Simulation summary

## ordered Hf0.75Zr0.25O2 in Amm2, +3% [001] uniaxial strain, lateral dimensions fixed
PBEsol results
static permittivity: 120.3